{"formula": "one additional O atom incorporated in an amorphous Ta₃₉Al₁₄N₄₇ matrix", "case": "mean of cells, lowest-energy site at occupancy 0.5, equilibrated with ideal spin-triplet O₂ gas", "xc": "r2SCAN meta-GGA", "remark": "not checked against measurements; a most stable site has a host atom moved to another place, and a lower one may have been missed; the glass itself settled at a site, which makes this unsure; a learned potential made the glass", "log₁₀(p/bar) of the gas at 25 °C": -149.0, "log₁₀(p/bar) of the gas at 100 °C": -117.1, "log₁₀(p/bar) of the gas at 400 °C": -60.6}
{"formula": "one additional O atom incorporated in an amorphous W₅₀Si₂₀N₃₀ matrix", "case": "mean of cells, lowest-energy site at occupancy 0.5, equilibrated with ideal spin-triplet O₂ gas", "xc": "r2SCAN meta-GGA", "remark": "not checked against measurements; a learned potential made the glass", "log₁₀(p/bar) of the gas at 25 °C": -99.9, "log₁₀(p/bar) of the gas at 100 °C": -77.9, "log₁₀(p/bar) of the gas at 400 °C": -38.8}
{"formula": "one additional F atom incorporated in an amorphous Ru₇₂B₂₈ matrix", "case": "ensemble average over cells, strongest binding site half occupied when equilibrated with ideal F₂ gas", "xc": "RPBE on rescaled r2SCAN geometries", "remark": "not checked against measurements; a most stable site has a host atom moved to another place, and a lower one may have been missed; a site's energy may be too low, if the glass itself settled; a learned potential made the glass", "log₁₀(p/bar) of the gas at 25 °C": 0.0, "log₁₀(p/bar) of the gas at 100 °C": 1.7, "log₁₀(p/bar) of the gas at 400 °C": 4.4}